Calculated properties

| Crystal | Symmetry | Case | Theory | Remark | Surface energy γ [J/m²] |
|---|---|---|---|---|---|
| Li6Cd5SnSb4 (lithium cadmium tin antimonide) | I-4, #82 | (2 1 1) surface plane | DFT (r2SCAN) | - | 0.40 |
| In3GaTeSe3 | R3m, #160 | (0001) surface plane | DFT (r2SCAN) | - | 0.03 |
| Tl2W3Te7I6 | P31m | (0001) surface | r²SCAN+rVV10 | may be polar | 0.10 |
| HgVO3 | P-1 | (01-1) surface | DFT (r2SCAN) | - | 0.33 |
| Cs8Rb3O4 (cesium rubidium oxide) | P-3m1, #164 | (01-12) surface plane | r²SCAN+rVV10 | - | 0.15 |
| Ti3SnO8 | C2/m | (40-1) surface | DFT (r2SCAN) | - | 0.76 |
| TlAgTe (thallium silver telluride) | Pnma, #62 | (3 0 1) surface plane | r²SCAN+rVV10 | perhaps lowered by a distortion | 0.42 |
| LiPN2 | I-42d, #122 | (1 0 1) surface plane | DFT (r2SCAN) | may be polar | 2.41 |
| Fe2AlGe2 (iron aluminum germanide) | P-4c2, #116 | (1 0 1) surface plane | DFT (r2SCAN) | - | 1.16 |
| BiInS2 (bismuth indium sulfide) | P21/m, #11 | (1 0 1) surface plane | r²SCAN+rVV10 | - | 0.43 |
| ZnGa3Al2As6 (zinc gallium aluminum arsenide) | P-4m2, #115 | (2 0 1) surface plane | DFT (r2SCAN) | - | 0.76 |
| Mo16S31 | R3m | (11-20) surface | r²SCAN+rVV10 | perhaps lowered by a distortion | 2.10 |
| Cs3NbTe4 (cesium niobium telluride) | Pnma, #62 | (1 0 1) surface plane | r²SCAN+rVV10 | - | 0.26 |
| CoSbS | P213, #198 | (1 0 0) surface plane, spin polarization neglected | r²SCAN+rVV10 | - | 1.22 |
| Ta2VIr3Ge3 | Imm2 | (010) surface | DFT (r2SCAN) | - | 2.47 |
| Al2GeTe | I-42d, #122 | (1 0 1) surface plane | DFT (r2SCAN) | may be polar | 0.78 |
| Zr-Mo compound Zr5Mo | C2/m, #12 | (1 1 1) surface plane | DFT (r2SCAN) | - | 1.80 |
| stibnite (Sb2S3) | - | (1 0 1) surface plane | r²SCAN+rVV10 | - | 0.29 |
| Ru3OsSi4 | Im-3m | (321) surface | DFT-PBEsol | - | 2.27 |
| BaZr2Ti4O13 | C2/m | (110) surface | DFT (r2SCAN) | perhaps lowered by a distortion | 0.41 |
| Dy-Cu-In compound DyCuIn | P-62m, #189 | (20-21) surface plane | DFT (r2SCAN) | - | 1.29 |
| BeCdZn2P4 (beryllium cadmium zinc phosphide) | P21, #4 | (1 0 -2) surface plane | DFT (r2SCAN) | - | 0.69 |
| Os-Ga-Al compound OsGaAl | Fdd2, #43 | (1 1 3) surface plane | DFT (r2SCAN) | may be polar | 2.05 |
| CaSnO3 | R-3 | (10-17) surface | DFT (r2SCAN) | - | 1.10 |